{"compound": "SmCo4B4", "space_group": "P42/n", "method": "r²SCAN", "Sm 5d contribution to N(E_F) in states per eV per Sm atom": 0.32, "Co 3d contribution to N(E_F) in states per eV per Co atom": 0.65, "B 2p contribution to N(E_F) in states per eV per B atom": 0.12}
{"compound": "NbNiB2", "space_group": "Pnma, no. 62", "method": "r²SCAN", "density of states at the Fermi energy [per eV per atom]": 0.23}